Computed values

Within r2SCAN+rVV10, a freestanding (010)-oriented monoclinic HfO2 (P21/c) thin film with a thickness of 6 cation layers (2 H2O adsorbed on each surface per 26 Å² cell) (remark: not checked against measurements; sensitive to the arrangement of H) is found to have a magnitude of the vacuum-level offset between the two faces of 0.00 eV and an ionisation energy change ΔIE from the bare film (bulk band-edge reference, two-face average) of -2.31 eV.

Within r2SCAN+rVV10, a free-standing (-111) film of 5 cation layers cut from monoclinic (P21/c) Hf0.5Zr0.5O2 (Hf and Zr in alternate planes, with 1 HCl taken up on each face per 44 Å² cell) (remark: not checked against measurements; sensitive to the arrangement of H) is found to have a magnitude of the vacuum-level offset between the two faces of 0.02 eV and an ionisation energy change ΔIE from the bare film (bulk band-edge reference, two-face average) of 0.16 eV.

Within r2SCAN on r2SCAN+rVV10 geometries, a free-standing (100) film of 6 cation layers cut from monoclinic (P21/c) ZrO2 (with 2 × (O replaced by NH) on each face per 28 Å² cell) (remark: not checked against measurements; sensitive to the arrangement of H) is found to have a magnitude of the vacuum-level offset between the two faces of 0.00 eV.